amorphous InGaZnO4 with a surface OH concentration of 6.9 × 10¹⁴ cm⁻², etch step HCl(g) → Cl (on 1 Ga) + H (on 1 O) (HCl splitting its H-Cl bond, starting over Zn and O), 1.16 nm² slab cell by r2SCAN+rVV10 (remark: not checked against measurements; no saddle was found; one patch of a glass that a learned potential made; the surface is metastable, as it has a lower form) => Ea from the initial state of the path 0.00 eV
bare Si(100), with buckled dimers (p(2×2)), etch step COF2(g) → COF (on 2 Si) + F (on 1 Si) (COF2 breaking its C-F bond), 1.18 nm² cell by RPBE//r2SCAN+rVV10 (remark: not checked against measurements) => energy barrier from the adsorbed state 0.42 eV, TS energy relative to separated reactants -0.35 eV, energy barrier for the back reaction 1.98 eV
bare Rh(111) facet, reaction Ni(CO)4 → Ni(CO)3* + CO* (dissociative adsorption), in-plane supercell area 0.99 nm² by r2SCAN+rVV10 (remark: this method missed its lab check on barriers; no saddle was found; r2SCAN+rVV10's magnetism here may be an artefact) => activation barrier relative to the start of the reaction pathway 0.00 eV
α-cristobalite SiO2(101) with 4.9 Si-H per nm², etch step (*O)3SiH + HF(g) + NH3(g) → (*O)3SiF + H2(g) + NH3(g) (HF replacing H, with NH3 as the proton's relay), A_cell = 1.63 nm² by RPBE//r2SCAN+rVV10 (remark: r2SCAN+rVV10 missed its lab check on barriers; a higher saddle may lie on the way; the saddle covers only a later part of the step) => activation energy Ea with respect to the adsorbed reactant state 0.91 eV, barrier height relative to the separated reactants 0.58 eV
a-Si3N4 with an areal density of 4.3 per nm² for NH2 and 4.3 per nm² for NH, reaction CH3O3S* + H2 → MeSO3H + H* at a full inhibitor layer of methanesulfonic acid (bound by MeSO3H + NH2* → CH3SO3* + NH3; 3.4 per nm²), in-plane cell area 1.16 nm² by r2SCAN+rVV10 (remark: this method missed its lab check on layers' densities and losses; its edge-sharing tetrahedra may be unusually reactive; one patch of a glass that a learned potential made; the slab has a lower form) => reaction barrier from the adsorbed state 2.11 eV, TS energy relative to separated reactants 2.05 eV, ΔE_rxn (separated reactants → adsorbed products) 0.97 eV, ΔE, separated reactants → separated products 1.62 eV, energy required to desorb the gaseous product 0.66 eV
Si0.5Ge0.5(100)-(2×1) with one F per dimer atom, etch step (*Ge)SiF3 → *GeF + SiF2(g) (SiF2 leaving; once the site has reacted with 2 F2), one Si at the site coordinated before the step to F at 1.56, 1.59 and 1.59 Å and Ge at 2.36 Å, 1.22 nm² simulation cell by RPBE//r2SCAN+rVV10 (remark: r2SCAN+rVV10 missed its lab check on barriers; a lower path may exist; one random arrangement of the alloy; other bonds change too; the products lie above the transition state; the saddle covers only part of the step; the saddle may be that of another motion) => activation energy barrier 2.37 eV, max_(i<j) (Ej − Ei) along the reaction path, including desorption 2.37 eV
hydroxylated monoclinic HfO2(001) with 7.6×10¹⁴ cm⁻² bridging OH groups, reaction O-H* + Hf(NEtMe)4 → O-Hf(NEtMe)3* + HNEtMe (first ligand exchange), in-plane supercell area 1.06 nm² by r2SCAN+rVV10 (remark: this method missed its lab check on barriers; no saddle was found; the barrier from the intact adsorbed state is unknown) => activation barrier relative to the start of the reaction pathway 0.00 eV, ΔE‡_overall, largest rise from any state to a subsequent one, desorption step included 0.76 eV
HfF4(100) with an extra HfF4 formula unit, ligand transfer F* + Hhfac → hfac* + HF, which hands hfac to the added Hf atom (originally bonded to 6 F), 1.52 nm² slab cell by ωB97M-V//r2SCAN+rVV10 (remark: r2SCAN+rVV10 missed its lab check on barriers; a lower path may exist) => energy barrier from the adsorbed state 0.77 eV, TS energy relative to separated reactants -0.49 eV, barrier for the reverse step, starting from the adsorbed products 0.35 eV
amorphous Al2O3, reaction Al-O + H2O → Al-OH + H-O of one molecule with one Al-O bond, at the bond with the lowest transition state found by r2SCAN on r2SCAN+rVV10 geometries (remark: barely checked against measurements; a learned potential made the glass; probably about 0.2 eV too low, to judge by coupled cluster on molecules; the search is unsure in glasses with a metal) => energy barrier relative to the most stable pre-reaction complex at the bond 0.11 eV
bare Ru(0001) facet, reaction NH3 → NH2* + H* (dissociative adsorption), in-plane supercell area 1.01 nm² by r2SCAN+rVV10 (remark: this method missed its lab check on barriers) => energy barrier measured from the adsorbed state 1.23 eV, transition state energy with respect to the isolated reactants -0.06 eV, activation energy for the back reaction 1.44 eV
AlN(0001), with NH2 on three in four of the top Al atoms and NH3 on the rest, carrying the product of Mo(CO)6 → Mo(CO)5* + CO, reaction Mo(CO)5* + H2 → Mo(CO)4(H2)* + CO, in-plane cell area 1.00 nm² by rev-vdW-DF2//r2SCAN+rVV10 (remark: not checked against measurements; a lower path may exist; the ligand could probably leave far faster unaided; the polar slab has an unscreened field; the saddle may be that of another motion) => reaction barrier from the adsorbed state 1.44 eV, TS energy relative to separated reactants 1.35 eV
clean Ge(001)-2x1, reaction C2H4(g) → C2H4* (addition to dangling bonds; one C atom bonds to each site) at the two atoms of one dimer (bare Ge and bare Ge), in-plane supercell area 2.56 nm² by RPBE//r2SCAN+rVV10 (remark: r2SCAN+rVV10 missed its lab check on barriers) => energy barrier measured from the adsorbed state 0.27 eV, transition state energy with respect to the isolated reactants 0.21 eV, activation energy for the back reaction 0.77 eV